Simulation summary

LaNi₂Si₂(100) surface (P4/nmm), slab thickness = 4.0 Å / PBEsol / work function 3.8 eV
InSbSSe₂ (P3m1) / r²SCAN+D3(BJ) / electron effective mass 0.18 m_e
B₂CS(110) surface (I4̄2d), slab thickness = 10.2 Å / HSE06 / calculated smallest direct gap 1.966 eV
AuSnInSe₃ (Cmcm) / PBEsol / bulk modulus 41 GPa
Mn6SiGeC2 (I-42m) / PBEsol (remark: doubtful) / volume 10 Å³/atom
SrPt₂Ge(101̄0) surface (P6₃/mmc), slab thickness = 7.5 Å / PBEsol (remark: doubtful) / density of states within about 0.2 eV of the Fermi level 0.549 states/eV per atom
SrPdAu₄ (P6̄m2), Ba dopant on a Sr site, on 1 of 6 sublattice sites / HSE06 / density of states within about 0.4 eV of the Fermi level 0.214 states/eV per atom
Ca₃IrSn₃(110) surface (C2/m), slab thickness = 8.4 Å / HSE06 (remark: doubtful: it includes the strain energy of another functional's geometry) / surface energy 0.9 J/m2